| Compound | Symmetry | Theory | Calculated E_g [eV] |
|---|---|---|---|
| ZrTa2N4 | Cmcm, orthorhombic | DFT (r2SCAN) | 0.00 |
| MgCd2S3 | Cmc21 | hybrid DFT (HSE06) | 2.93 |